First-principles data

Al1 C2 Hg1 Nb4 in P6̄m2, #187 by r²SCAN → E_form -0.53 eV per atom